First-principles data

r²SCAN predicts that La₂MgNbO₆ (lanthanum magnesium niobium oxide) (space group R-3) has a linear pressure coefficient of Eg of 3.1 meV/GPa, a theoretical ∂Eg/∂(ln V) of -0.49 eV, a theoretical hydrostatic deformation potential of the lowest direct gap (dE/d ln V) of -1.02 eV, a logarithmic volume derivative of the magnetic moment of 0.24 and a modulus of hydrostatic compression of 159 GPa.